Calculated properties

[r²SCAN+rVV10] 2H-molybdenum(IV) sulfide (P6_3/mmc), Pb substituting for Mo (remark: this charge state isn't settled): d_min(Pb–S), q = 0 = 2.59 Å, lead displacement from the lattice site in the 0 charge state = 0.05 Å